DFT (r2SCAN) gives Tb6Ni14B4C (Amm2) (no spin) a ΔE_f of -0.4 eV atom⁻¹. DFT (r2SCAN) predicts that Hf3InPbB2N (R3m) has a ΔE_f of -0.9 eV atom⁻¹. DFT (r2SCAN) predicts that cubic Ag₄Ir₆O₁₉ (#197) has a ΔE_f of -0.5 eV atom⁻¹. r²SCAN+rVV10 gives rhombohedral MgSn(BO₃)₂ (#148) a ΔE_f of -2.6 eV atom⁻¹.